First-principles data

At the PBEsol ΔSCF on r2SCAN+rVV10 geometries level, a surface Co atom (bonded to H and 9 Co, and to 2 B of the adsorbate; level with the adsorbate-free surface's top heavy atom) beside reacted B2H6 (split into B2H5 (on Co) and H (on Co)) on clean Co(0001) surface (coverage 1.19 per nm²) (remark: its lab check passed, but had no case like this; other products may be lower; about the mean of a spin-split line) shows a Co 2p3/2 core-level shift with respect to the substrate line of 0.06 eV.

According to RPBE ΔSCF on r2SCAN+rVV10 geometries, a surface Co atom (bonded to 7 Si, and to S of the adsorbate; 0.3 Å below the adsorbate-free surface's top heavy atom) beside intact adsorbed MeSH on clean CoSi$_2$(111) surface with Si–Co–Si trilayer termination (coverage 0.91 per nm²) (remark: its lab check passed, but had no case like this) has a Co 2p3/2 core-level shift with respect to the substrate line of -0.15 eV.